diamond (C), substitutional Pt atom (Pt(C)), charge -1, spin 3/2, about Td symmetry, nucleus: C with 3 C at 1.49 Å and 1 Pt at 1.88 Å, 1.88 Å from the atom with the most spin, mean of 4 alike by HSE06 -> isotropic ¹³C hyperfine coupling constant 9.37 MHz, b(¹³C) (where A∥ = a + 2b) 11.2 MHz, local spin population from Voronoi analysis 0.292 electrons, integrated s spin density inside the atomic PAW sphere 0.010 electrons, p-projected spin magnetization within the atom's PAW sphere 0.180 electrons
3C-SiC [F-43m], Fe on Si's site, 3C polytype, charge -1, spin 5/2, about Td symmetry, nucleus: C with 4 Si at 1.88 to 1.89 Å, 3.61 Å from the atom with the most spin, mean of 12 alike by r²SCAN on HSE06 geometries (remark: in a test radical the isotropic part was over 25% off the all-electron value) -> isotropic ¹³C hyperfine coupling constant -0.13 MHz, b(¹³C) (where A∥ = a + 2b) 0.32 MHz